DFT results

Calculations on Ca$_3$GeN$_3$ (space group R$\bar{3}$, rhombohedral) with DFT (r2SCAN) yield a volume of 16.1 A^3/atom.
Calculations on LaAg$_2$Al$_3$ (space group P6/mmm, hexagonal) with DFT (r2SCAN) yield a volume of 19.9 A^3/atom.